* Si: silicon with 1 N and 1 H added, and 3 Si removed, in charge state −2, structure 47e466: PBEsol energy from the start -1.62 eV
* TiN: the TiN(001) surface with 3 O added, structure 9eec5c: DFT (r2SCAN) energy from the start -4.16 eV
* SiC: 4H-SiC with 1 Al and 3 C added, and 3 Si removed, structure 85856c: PBEsol energy from the start -12.55 eV
* Al2O3: α-Al2O3 with 1 Ga and 1 O added, and 1 Al removed, structure 37a1af: PBEsol energy from the start -0.21 eV
* HfO2: monoclinic HfO2 with 1 C and 2 N added, and 2 O removed, structure 74b7f8: PBEsol energy from the start -0.21 eV
* ZrO2: monoclinic ZrO2 with 1 C added and 3 O removed, in charge state −1, structure d00ffd: PBEsol energy from the start 0.09 eV
* BN: monolayer hexagonal BN with 1 B, 1 F and 1 O added, and 2 N removed, structure 451ef9: PBEsol energy from the start -0.36 eV
* In2O3: In2O3 with 1 F and 2 H added, structure a66fb0: PBEsol energy from the start -0.27 eV
* InAs: the InAs(110) surface with 1 O and 1 Si added, structure 7bc89f: PBEsol energy from the start -0.72 eV
* Ge: germanium with 1 B and 1 N added, and 3 Ge removed, in charge state −1, structure 814a2f: DFT (r2SCAN) energy from the start -0.62 eV
* WS2: monolayer WS2 with 1 S and 3 H added, structure 7e7ae8: PBEsol energy from the start -2.67 eV
* Ru: the Ru(0001) surface with 1 F and 2 Ru added, structure 6fb1db: PBEsol energy from the start 0.15 eV
* structure 448141 of the +1 charged defect created in GaAs by removal of 1 As and incorporation of 2 N and 1 O: PBEsol energy from the start 0.31 eV
* MoSe2: monolayer MoSe2 with 3 O and 1 H added, and 1 Se removed, structure 40e873: PBEsol energy from the start -4.20 eV
* defect structure 284848 in GaN (Δn_C = +1, Δn_N = −2, q = −1): PBEsol energy from the start -4.18 eV
* SiO2: α-quartz with 1 N and 1 O added, in charge state −2, structure c84ff1: DFT (r2SCAN) energy from the start -0.73 eV